[rev-vdW-DF2] clean (001) surface of monoclinic ZrO2, ordered monolayer of the carboxylic acid C5H10O2 (R-COOH → RCOO* + H*, R = butyl, H* on a surface anion), 2.48 molecules per square nanometre, with 2 in the computational cell (remark: includes a rearrangement of the surface): number of gauche defects in the chains = 0 per cell, mean molecule–substrate bond count = 2 per molecule, average O(molecule)–Zr(surface) bond distance = 2.20 Å
[rev-vdW-DF2] uncovered (110) surface of TiO2 with the rutile structure, ordered monolayer of the sulfonic acid C8H18O3S (R-SO3H → RSO3* + H*, R = octyl, H* on a surface anion), 5.23 molecules per square nanometre, with 2 in the computational cell (remark: sensitive to the slab's thickness; not every molecule is bonded to the surface; protons moved, so the layer isn't quite the equation's product): number of gauche defects in the chains = 0 per cell, mean molecule–substrate bond count = 1 per molecule, average O(molecule)–Ti(surface) bond distance = 2.08 Å